Calculated properties

Compound & Case & Method & Remark & Nearest Al–F separation [Å] & Average change in bond vectors far from the dopants [Å] \\
\hline
substrate-free HfO2 film 6 cation layers thick, cut parallel to the (-111) plane of the monoclinic P21/c crystal & bare, doped with 1 Al for Hf and 1 F for O per 44 Å² cell, dopants in the middle layers & r2SCAN+rVV10 & not checked against measurements & 1.91 & 0.03 \\